First-principles data

compound; case; method; remark; quadrupole coupling C_Q of ¹¹⁵In [MHz]
amorphous InGaZnO4 of low density (5.24 g/cm³); In atom (bonded to 6 O at 2.08 to 2.63 Å), defect-free, quenched sample 1; HSE06 on r²SCAN geometries; "such values missed their lab check, which had only other elements; a learned potential made the glass; the sign means little, as η is near 1"; 219